Calculated properties

At the TM level, Sr$_{6}$As$_{3}$ICl$_{2}$ (C2/m) (remark: doubtful) shows a conduction-band effective mass of 0.43 m_0.

At the r²SCAN level, Cd$_{2}$Mg$_{2}$S$_{3}$Se (Pmm2) shows a computed VBM–CBM gap of 2.3 eV.